{"compound": "rhombohedral InCu₂Sn₄", "space_group": "R-3m, #166", "system": "biaxially strained by +1% in the (11-20) plane", "method": "HSE12", "density of states within about 0.2 eV of the Fermi level [states/eV per atom]": 0.318, "energy relative to the unstrained cell [meV/atom]": 1.186, "mean in-plane stress, positive in tension [GPa]": 0.566}
{"compound": "tetragonal strontium indium sulfide (SrIn₂S₄)", "space_group": "I422, #97", "method": "DFT-r2SCAN", "mean electron mass [m_e]": 0.30}
{"compound": "rhombohedral ordered GeSe₀.₅Te₀.₅", "space_group": "R3m, #160", "system": "uniaxially strained by -1.5% along [1-100]", "method": "DFT (LDA)", "energy relative to the unstrained cell [meV/atom]": 1.176, "uniaxial stress, positive in tension [GPa]": -0.972}
{"compound": "orthorhombic Pd₂B", "space_group": "Pnnm, #58", "system": "biaxially strained by -2.4% in the (100) plane", "method": "PET-MAD-S 1.6 (machine-learned potential)", "lowest optical phonon at the zone centre (negative if imaginary) [cm⁻¹]": 89.80}
{"compound": "monoclinic K₂HfF₄Br₂", "space_group": "C2/m, #12", "method": "DFT-PBEsol", "mean electronic relative permittivity": 2.297, "long-wavelength refractive index (mean over directions)": 1.516}
{"compound": "monoclinic Zr₄V₃CrGe₄", "space_group": "C2/m, #12", "system": "under an applied pressure of 15 GPa", "method": "r2SCAN+rVV10", "volume [Å³/atom]": 15}
{"compound": "tetragonal Rb₂SrMgBi₂", "space_group": "P-4m2, #115", "method": "LDA (VWN)", "calculated band gap [eV]": 0.3}
{"compound": "tetragonal AgInI₄", "space_group": "I-4, #82", "system": "under an applied pressure of 3 GPa", "method": "WC", "volume [Å³/atom]": 33}
{"compound": "SbSBr", "space_group": "C2/m", "method": "DFT (LDA)", "lowest optical phonon at the zone centre (negative if imaginary) [cm⁻¹]": 55.34}
{"compound": "orthorhombic ordered SrRu₂SiAs₀.₅P₀.₅", "space_group": "Amm2, #38", "system": "uniaxially strained by -1% along [010]", "method": "optB88-vdW", "density of states within about 0.2 eV of the Fermi level [states/eV per atom]": 0.457}
{"compound": "tetragonal ordered Cs₀.₅Rb₀.₅CaAs", "space_group": "P4mm, #99", "method": "HISS+SOC", "calculated smallest direct gap [eV]": 2.440}
{"compound": "Ta5NbC4", "space_group": "P4/m", "system": "at 1.5 GPa", "method": "DFT-r2SCAN", "remark": "without LO-TO splitting", "top optical phonon [cm-1]": 566}